* the reaction SiH2SiH2* → 2 SiH2* on Si/Ti-terminated C54-TiSi2(131) (axes a < b < c): r²SCAN+rVV10//rev-vdW-DF2 (remark: not checked against measurements) Δ$_r$E for separately adsorbed species -1.10 eV
* bare (0001) face of ruthenium, reaction Ru(chd)(CO)3 → Ru(chd)(CO)3* (between the inhibitors; Ru(chd)(CO)3 = tricarbonyl(1,3-cyclohexadiene)ruthenium) at a full inhibitor layer of trimethoxy(propyl)silane (bound by Si(nPr)(OMe)3 → SiC6H15O3* + ½ H2; 1.9 per nm²), 1.57 nm² cell: r²SCAN+rVV10 (remark: not checked against measurements; the inhibitors move aside, over an unknown barrier) reaction energy from the separated reactants to the adsorbed products -2.22 eV